crystal	system	method	remark	result
Sc-substituted polar orthorhombic Hf₀.₇₅Zr₀.₂₅O₂ with Sc on 12.5% of cation sites and 3.12% of the O sites vacant to compensate it	zero external stress, one Hf₂₁Zr₇Sc₄O₆₂ SQS supercell, one domain, index 1 for the long axis and 3 for the polar axis, pointing along P relative to fluorite	r2SCAN+rVV10	functionals disagree widely	frozen-ion piezoelectric constant e33 0.50 C m⁻²; internal-strain contribution to the piezoelectric constant e33 -1.05 C m⁻²
Pca2₁ Hf₀.₅Zr₀.₅O₂ with Zn on 6.25% and W on 6.25% of the cation sites	zero external stress, one Hf₁₄Zr₁₄Zn₂W₂O₆₄ SQS supercell, one domain, index 1 for the long axis and 3 for the polar axis, pointing along P relative to fluorite	r2SCAN+rVV10	-	frozen-ion piezoelectric constant e33 0.63 C m⁻²; internal-strain contribution to the piezoelectric constant e33 -2.21 C m⁻²; clamped-ion elastic constant C33 438 GPa
polar orthorhombic (Pca21) HfO2 with Ho on 18.8% of the cation sites and compensating vacancies on 4.69% of the O sites	stress-free, one quasi-random Hf26Ho6O61 cell, single domain, axis 1 the long one and 3 along the polarization as counted from fluorite	r2SCAN+rVV10	the polar phase is strongly distorted	frozen-ion piezoelectric constant e33 0.36 C m⁻²; internal-strain contribution to the piezoelectric constant e33 -0.53 C m⁻²; clamped-ion elastic constant C33 441 GPa
wurtzite ZnS with 8.33% Cd on the cation sublattice	stress-free, Zn₄₄Cd₄S₄₈ SQS supercell, one configuration, monodomain	r2SCAN+rVV10	-	frozen-ion piezoelectric constant e33 -0.72 C m⁻²; internal-strain contribution to the piezoelectric constant e33 0.96 C m⁻²; clamped-ion elastic constant C33 182 GPa
polar orthorhombic (Pca21) HfO2 with La on 3.12% of the cation sites, Y on 3.12% of the cation sites and compensating vacancies on 1.56% of the O sites	stress-free, one quasi-random Hf30LaYO63 cell, single domain, axis 1 the long one and 3 along the polarization as counted from fluorite	r2SCAN+rVV10	-	frozen-ion piezoelectric constant e33 0.58 C m⁻²; internal-strain contribution to the piezoelectric constant e33 -2.06 C m⁻²; clamped-ion elastic constant C33 437 GPa